HSE06 gives a (11-20)-oriented surface of ordered CuAl₀.₅Ga₀.₅O₂ [P-3m1, no. 164] (film 7.4 angstroms in thickness) a calculated minimum direct energy gap of 2.308 eV. r2SCAN gives NbW₂O₈ [Amm2, no. 38] an electronic density of states near the Fermi level (within about 0.4 eV) of 0.163 states/eV per atom. TPSS predicts that substitutional tin on the aluminum site (SnAl) in NaAlSi [P4/nmm, no. 129] (1/8 substitution) has an electronic density of states near the Fermi level (within about 0.4 eV) of 0.157 states/eV per atom. PBE gives a slab model of the (001) surface of tantalum(V) nitride (Ta₃N₅) (≈10 Å thick, Ta → Sb substitution at the outermost Ta sites) a calculated minimum direct energy gap of 0.657 eV. PBEsol gives ordered In₀.₅Ga₀.₅P₀.₅As₀.₅ [I2₁2₁2₁, no. 24] an average volume per atom of 24.1 Å3/atom. In experiments on CsI (Pm-3m), the electron affinity is 0.1 eV. SCAN predicts that a (110)-oriented surface of NaCl-type cesium iodide (film 10.8 angstroms in thickness) has an electron affinity χ of 1.22 eV. PBEsol+D3(BJ) predicts that a (100)-oriented surface of ordered In₀.₂Ga₀.₂Al₀.₆As [Imm2, no. 44] (film 4.1 angstroms in thickness) has an electron affinity χ of 3.62 eV. PBEsol gives SnPbTe₂ [P4/mmm, no. 123] an average volume per atom of 32.2 Å3/atom.